DFT results

Calculations on B substituting for O (site 1 of 2) in 6H-BaFeO3 (P63/mmc) (1 in 18) with r²SCAN yield a maximum local spin moment of 3.823 μ_B.

With optB86b-vdW, we obtain for an Al<sub>Ge</sub> center (site 1 of 11) in SnGe<sub>11</sub> (Pm, no. 6) (site fraction 1/44) an electronic density of states near the Fermi level (within about 0.4 eV) of 0.114 states/eV per atom.

With SCAN+rVV10, we obtain for Sc<sub>6</sub>Ga<sub>2</sub>O (Fm-3m, no. 225) an electronic density of states near the Fermi level (within about 0.4 eV) of 0.976 states/eV per atom.

Calculations on an Al<sub>Si</sub> center (site 4 of 9) in Sn<sub>2</sub>GeSi<sub>9</sub> (Pmm2, no. 25) (site fraction 1/36) with GGA-PBEsol yield a ΔE<sub>sub</sub> of 0.6 eV.

Calculations on Ba<sub>3</sub>Sn<sub>2</sub>O<sub>7</sub> (Cmmm, no. 65) with r²SCAN yield a cell length a of 4.162 Å, a cell parameter along the b axis of 22.30 Å and a c of 4.072 Å.

With r²SCAN, we obtain for a Hf<sub>Zr</sub> center (site 3 of 3) in ScZr<sub>5</sub>Ru<sub>4</sub> (P4/mmm, no. 123) (site fraction 1/20) a cell length a of 3.268 Å, a c of 17.29 Å, an average distance from the impurity site to the 8 nearest atoms of 2.818 Å and a relative change in mean atomic volume of -0.122 %.

Calculations on a (10-10) slab of LiZrSe<sub>2</sub> (P-3m1, no. 164) (9.6-Å-thick slab) with r²SCAN yield a mean nearest-neighbour distance of 2.654 Å, a slab thickness d between the centres of the outermost atoms of 8.621 Å and a shortest interatomic distance d<sub>min</sub> of 2.558 Å.

With GGA-PBEsol, we obtain for Ti<sub>3</sub>Rh<sub>3</sub>Pt<sub>3</sub>Cu<sub>2</sub>Pd (P-1, no. 2) an enthalpy of formation of -0.7 eV/atom.

Calculations on Ca2CuZn4Ge3 (P-4m2) with HSE yield an electronic density of states near the Fermi level (within about 0.4 eV) of 0.217 states/eV per atom.

Calculations on a H<sub>i</sub><sup>0</sup> center in AcZnPO (R-3m, no. 166) (32-atom supercell, referenced to the pure elements) with r²SCAN yield a ΔE<sub>f</sub> of 1.5 eV.

With vdW-DF-C09, we obtain for the (100) surface of Sc4TiO4Se4 (C2/m) (19.7 Å film) an electronic density of states near the Fermi level (within about 0.2 eV) of 0.114 states/eV per atom.

Calculations on the (10-10) surface of Ru2IrO6 (P-3m1) (11.9 Å film) with HSE (remark: doubtful: it includes the strain energy of another functional's geometry) yield a specific surface energy of 1.3 J/m².

With MACE-MPA-0 (machine-learned potential), we obtain for a Cl<sub>I</sub> center in ZrIBr<sub>2</sub> (Ama2, no. 40) (site fraction 1/8) (remark: doubtful: it includes the strain energy of another functional's geometry) a ΔE<sub>sub</sub> of -0.9 eV.

Calculations on CN (Pnnm, no. 58) with HSE yield a calculated width of the largest electronic gap close to E<sub>F</sub> of 5.359 eV and a calculated occupied-unoccupied gap of 5.359 eV.

With HSE, we obtain for a (110) slab of Au<sub>8</sub>Ag<sub>3</sub>Ga<sub>2</sub> (Cmmm, no. 65) (20.9-Å-thick slab) a work function of 4.6 eV.

Calculations on a (11-20) slab of Zr<sub>2</sub>WVC<sub>4</sub> (t ≈ 8 Å, outermost Zr atoms replaced with Ta) with r²SCAN (remark: doubtful: the cells may differ in a second way, such as a distortion that only some of them made, so their differences needn't come from the stated change) yield a work function of 4.1 eV.

Calculations on a (100) slab of YZn<sub>2</sub>Ga<sub>2</sub> (I4/mmm, no. 139) (10.1-Å-thick slab) with vdW-DF3-opt2 yield a work function of 4.3 eV.

With DFT-LDA, we obtain for a (11-20) slab of Ti<sub>4</sub>SiC<sub>2</sub>S (P-6m2, no. 187) (6.2-Å-thick slab) an electronic density of states near the Fermi level (within about 0.2 eV) of 0.737 states/eV per atom.

Calculations on a S<sub>F</sub> center in CsCl-type KF (site fraction 1/16) with WC yield a net μ<sub>spin</sub> per cell of 1 μ_B and a maximum local spin moment of 0.694 μ_B.

Calculations on a Ca<sub>Zn</sub> center in ZnAl<sub>2</sub>O<sub>4</sub> spinel (Fd-3m, no. 227) (site fraction 1/8) with r2SCAN+rVV10 yield a ΔE<sub>sub</sub> of -1.9 eV.

Calculations on a V<sub>N</sub><sup>0</sup> center (site 1 of 6) in ordered Sc<sub>0.5</sub>Al<sub>0.5</sub>N (Cm, no. 8) (36-atom supercell, referenced to the pure elements) with r²SCAN yield a ΔE<sub>f</sub> of 4.5 eV.

Calculations on a (010) slab of BaRu<sub>2</sub>Ge<sub>2</sub> (Fddd, no. 70) (7.9-Å-thick slab) with r2SCAN+SOC yield a work function of 3.8 eV.

Calculations on Cs<sub>2</sub>PbSn<sub>2</sub>Te<sub>4</sub> (C2/m, no. 12) with HSE yield a calculated band gap E<sub>g</sub> of 1.1 eV.

With vdW-DF-cx, we obtain for a Si<sub>As</sub> center in SrAsH (P2<sub>1</sub>/m, no. 11) (site fraction 1/16) (remark: doubtful) a net μ<sub>spin</sub> per cell of 0.500 μ_B and a maximum local spin moment of 0.258 μ_B.